DFT results

With r2SCAN ΔSCF on r2SCAN+rVV10 geometries, we obtain for a surface Al atom (bonded to 3 O, and to N of the adsorbate; 0.4 Å above the adsorbate-free surface's top heavy atom) beside intact adsorbed SiH3(NiPr2) on bare α-Al2O3(0001) (coverage 0.73 per nm²) (remark: its lab check passed, but had no case like this; its calibration, in a metal, may not carry over; at best metastable, as a reacted form is lower) an Al 2p3/2 core-electron binding energy (CEBE) from the adsorbate-free substrate's vacuum level on a scale anchored to one measured line of 78.25 eV.